[DFT-HSE06] CaHgUBr6 (P-31c): calculated E_gap = 1.7 eV
[DFT-r2SCAN] SnInAg2Ba (Imm2): mean imaginary part of the interband dielectric function from 800 to 2500 nm = 22
[DFT-r2SCAN] Ti2C (P-3m1): color coordinate L* = 68, CIELAB a* = 2, CIELAB b* = -5, colour coordinate C* (CIELAB) = 5
[r2SCAN+rVV10] IrSrBa (P21/m): unsigned quadrupole coupling constant (QCC) of Sr = 54.6 MHz, maximum strontium nuclear quadrupole resonance (NQR) frequency = 9.01 MHz
[DFT-r2SCAN] AgBi2F11 (Ibam): Im ε_inter at ħω = 3 eV = 1.3, Im ε_inter at ħω = 5 eV = 0.27
[DFT-r2SCAN] Cr3VTa2 (R-3m): 400–700 nm absorption cross section per volume of a sphere in water in the small-particle limit = 8.0 μm²/μm³, 700–1350 nm absorption cross section per volume of a sphere in water in the small-particle limit = 2.4 μm²/μm³
[r2SCAN+rVV10] ordered Ba2GeTe2.5Se1.5 (P1): Te 5s-band center vs. VBM (occupied states) = -10.34 eV, electron occupation of the 5p subshell per tellurium atom = 4.8, Te 5p-band center vs. VBM (occupied states) = -1.72 eV, electron occupation of the 4p subshell per selenium atom = 4.9, Se 4p-band center vs. VBM (occupied states) = -2.31 eV
[r2SCAN+rVV10] Ba2SbAt (R-3m): me* = 0.41 mₑ